Simulation summary

harmonic transition-state theory on optB88-vdW//rev-vdW-DF2 predicts that the loss of one H atom from adsorbed CH3N(CH2)NH2 to the Ru(0001) surface, leaving CH3N(CH)NH2* and H* (remark: the same calculation in rev-vdW-DF2 missed its lab check on barriers) has a log10 k_fwd (s⁻¹) at 200 °C of 8.2, a log10 k_fwd (s⁻¹) at 300 °C of 9.1, a log10 k_fwd (s⁻¹) at 400 °C of 9.7 and a log10 of the site-normalized backward rate constant in s⁻¹ at unit coverages, 300 °C of 7.1.

harmonic transition-state theory on r²SCAN+rVV10//rev-vdW-DF2 predicts that the dissociation of adsorbed NH3 into adsorbed NH2 and H on Mo(110) with 1.1 preadsorbed ethylbenzene molecules per nm² (1.75 nm² cell, PhEt: ethylbenzene) (remark: the same calculation in rev-vdW-DF2 missed its lab check on clean surfaces' barriers) has a log10 k_fwd (s⁻¹) at 200 °C of 5.7, a log10 k_fwd (s⁻¹) at 300 °C of 6.9, a log10 k_fwd (s⁻¹) at 400 °C of 7.6 and a log10 of the site-normalized backward rate constant in s⁻¹ at unit coverages, 300 °C of -1.8.